DFT results

With ωB97X-D3(BJ), we obtain for the RuF5 + SiH(CH3)3 → RuHF4 + SiF(CH3)3 TS (ligand exchange, gas phase) (multiplicity 4) a breaking Ru–F bond length of 1.94 Å, a Mayer bond index of the breaking Ru···F bond of 0.53, a breaking Si–H bond length of 1.81 Å, a Mayer bond index of the breaking Si···H bond of 0.29, a r(Ru–H) for the bond being formed of 1.67 Å and a forming-bond Ru-H Mayer BO of 0.61.